compound; symmetry; system; theory; remark; result
tetragonal TiZr4HfSc2; P4/mmm, tetragonal; neutral point defect Ti_Sc (next to 4 Ti and 8 Zr), cell size N_atoms = 32; r²SCAN+D3(BJ)-ATM; -; density of states within about 0.4 eV of the Fermi energy 1.389 states/eV per atom
tetragonal ZnPt3Ba2Si4; P-4m2, tetragonal; neutral point defect B_i, cell size N_atoms = 30; LDA; -; density of states within about 0.4 eV of the Fermi energy 0.438 states/eV per atom
D024 Pt3Ti; -; point defect Y_Ti (site 2 of 2), sublattice concentration 1/12; r2SCAN; -; "lattice parameter a 5.575 Å; lattice constant c 9.064 Å; mean dopant-site bond length (CN = 12) 2.864 Å; change in cell volume per atom 1.137 %"
MnPdNiAu; I-4m2; Ag substituting for Ni, 1 in 8; r2SCAN; doubtful: a reported test of magnetic order or of stability may not show what is said of it; total spin magnetic moment of the cell 0.599 Bohr magnetons
Mg2CdZnO4; Cm; -; HSE06; -; "lattice parameter a 12.11 Å; lattice parameter b 3.336 Å; lattice constant c 5.806 Å; mass per unit volume 4.667 g/cm³; mean nearest-neighbour distance 1.999 Å; conventional unit-cell parameter β 118.2 deg"
tetragonal Ge2C; I4_1/amd, tetragonal; -; GFN1-xTB (tight binding); -; density of states within about 0.4 eV of the Fermi energy 0.114 states/eV per atom
MgCd6Se3Te4; R3m; In substituting for Cd (site 5 of 6), 1 in 18; HSE12s; -; theoretical energy of the lowest unoccupied state relative to the highest occupied state 0.000 eV
MgAg4Al2; R-3m; (0001) surface, 20.8 Å film; PBEsol; -; density of states within about 0.2 eV of the Fermi energy 0.271 states/eV per atom
monoclinic WSi7C8; Pm, monoclinic; point defect B_C (site 2 of 8), sublattice concentration 1/16; r2SCAN; -; substitution energy E_sub 1.31 eV
Ta5Pt; C2/m; -; PBEsol; -; "density of states within about 0.2 eV of the Fermi energy 0.660 states/eV per atom; Hill-averaged shear modulus GH 82.60 GPa; VRH Young's modulus 221.3 GPa; Hill-averaged Poisson ratio 0.340; polycrystalline longitudinal sound velocity 4.378 km s⁻¹; polycrystalline transverse sound velocity 2.157 km s⁻¹"
tetragonal NiZrSi; P4/nmm, tetragonal; -; SOGGA; -; density of states within about 0.4 eV of the Fermi energy 0.650 states/eV per atom
hexagonal Bi2AuMg6; P-62m, hexagonal; neutral point defect V_Mg (10-fold site), cell size N_atoms = 27; rMS-RPBEl; -; density of states within about 0.4 eV of the Fermi energy 0.348 states/eV per atom
Zn2AuLa3; -; slab cut parallel to the (110) plane, thickness ~8 Å, Cu replacing the outermost Au atoms; HSE12s+SOC; -; theoretical band-gap energy 0.00 eV
CaMnOS; Cmc21; (100) surface, 9.4 Å film; PBEsol+DMFT; not the ground state; theoretical band-gap energy 3.12 eV
HMnCl3; -; point defect Cu_Mn in a sheet, sublattice concentration 1/6; HSE06; "not the ground state; doubtful"; EA 5.42 eV
monoclinic Al5As2Sb3; Cm, monoclinic; -; r2SCAN; -; mean Al–neighbor distance (4 nearest neighbors) 2.592 Å